Simulation summary

Formula  System  Theory  Remark  Reaction threshold energy from thermochemistry at 0 K [eV]
gas-phase ion-pair formation e⁻ + WCl5(NHMe) → WCl5⁻ + NHMe⁺ (rearranged) + e⁻  -  B2GP-PLYP-D3(BJ)//ωB97X-D3(BJ)  not checked against measurements  5.21
the gas-phase dissociative ionization e⁻ + PhCOOH → Ph + HOCO⁺ + 2 e⁻  parent molecule: benzoic acid  ωB97M-V//ωB97X-D3(BJ)  -  12.63
gas-phase dissociative electron attachment e⁻ + SiMe(OEt) → SiMe⁻ + OEt  -  PBE0-D3(BJ)//ωB97X-D3(BJ)  not checked against measurements; a structure keeps a stray imaginary mode  3.55
electron-impact ion-pair formation from gas-phase SiHFBr$_{2}$ giving SiHFBr⁺ and Br⁻  -  r²SCAN-D4//ωB97X-D3(BJ)  not checked against measurements  8.71
the gas-phase ion-pair formation e⁻ + RuFCl2 → RuCl2⁺ + F⁻ + e⁻  -  B2GP-PLYP-D3(BJ)//ωB97X-D3(BJ)  not checked against measurements; an electronic state is unsure  9.53
the gas-phase dissociative electron attachment e⁻ + Me2S2 → CH3SSCH2⁻ + H  parent molecule: dimethyl disulfide  B2GP-PLYP-D3(BJ)//ωB97X-D3(BJ)  not checked against measurements  2.41
gas-phase ion-pair formation e⁻ + GeMe2(tBu) → GeMe(tBu)⁺ + CH3⁻ + e⁻  -  r²SCAN-D4//ωB97X-D3(BJ)  not checked against measurements  9.47
SeF$_{2}$⁺ formation from gas-phase SeF$_{3}$ (e⁻ + SeF$_{3}$ → SeF$_{2}$⁺ + F + 2e⁻)  -  ωB97M-V//ωB97X-D3(BJ)  not checked against measurements  12.49
NH$_{2}$⁻ formation from ZnH(NH$_{2}$) by gas-phase DEA with loss of neutral ZnH  -  CCSD(T)//ωB97X-D3(BJ)  not checked against measurements  3.02
the gas-phase dissociative electron attachment e⁻ + SOF → SO⁻ + F  -  ωB97M-V//ωB97X-D3(BJ)  not checked against measurements  2.59
gas-phase dissociative ionization e⁻ + α-terpinene → C7H9 (SMILES CC1=CC=[C]CC1) + iPr⁺ + 2 e⁻  parent molecule: 1-isopropyl-4-methyl-1,3-cyclohexadiene  ωB97M-V//ωB97X-D3(BJ)  -  11.50
the gas-phase dissociative electron attachment e⁻ + SnEtCl3 → SnEtCl2⁻ + Cl  -  PBE0-D3(BJ)//ωB97X-D3(BJ)  not checked against measurements  0.74